Calculated properties

At the DFT (r2SCAN) level, GaMnSc (P-62m) shows a largest atom-resolved magnetic moment of 3.79 Bohr magnetons, a net magnetization of 0.00 T, a magnitude of the spin polarization at the Fermi level of 0.0 % and a FM stabilisation energy against the most favourable competing order of -111.8 meV per magnetic atom. According to r2SCAN+rVV10, HgTl2O2 (C222_1) has a shear modulus of elasticity of 11 GPa and a Young's modulus of 28 GPa. According to PBE+U, zinc-blende CoO (F-43m) has a magnetic moment of 0.00 μB per atom. According to r2SCAN+rVV10, rubidium dibromoiodide (Pnma) has a magnetic moment of 0.00 μB per atom.